Calculations on substitutional Si on the Al site paired with the O self-interstitial in alpha-Al2O3 [R-3c, #167] (q = -3) with r2SCAN (remark: such values missed their lab check, which had only other elements) yield an initial-state Al 2p binding-energy shift from the perfect crystal (one atom 1.8 Å from the defect's centre) of -0.80 eV, an initial-state Al 2p binding-energy shift from the perfect crystal (one atom 1.9 Å from the defect's centre) of -0.83 eV, an initial-state Al 2p binding-energy shift from the perfect crystal (one atom 2.0 Å from the defect's centre) of -1.25 eV, an initial-state Al 2p binding-energy shift from the perfect crystal (one atom 3.1 Å from the defect's centre) of -0.93 eV, an initial-state Al 2p binding-energy shift from the perfect crystal (one atom 3.2 Å from the defect's centre) of -0.97 eV and an initial-state Al 2p binding-energy shift from the perfect crystal (one atom 3.8 Å from the defect's centre) of -0.46 eV.
Calculations on substitutional Ga on the Al site paired with a N vacancy defect in wurtzite AlN [P6_3mc, #186] (q = +3) with r2SCAN (remark: such values missed their lab check, which had only other elements) yield an initial-state Al 2p binding-energy shift from the perfect crystal (mean over 2 atoms 2.9 Å from the defect's centre) of 2.09 eV, an initial-state Al 2p binding-energy shift from the perfect crystal (one atom 3.0 Å from the defect's centre) of 1.44 eV, an initial-state Al 2p binding-energy shift from the perfect crystal (one atom 3.2 Å from the defect's centre) of 1.71 eV, an initial-state Al 2p binding-energy shift from the perfect crystal (mean over 2 atoms 3.6 Å from the defect's centre) of 1.14 eV and an initial-state Al 2p binding-energy shift from the perfect crystal (mean over 2 atoms 3.8 Å from the defect's centre) of 1.17 eV.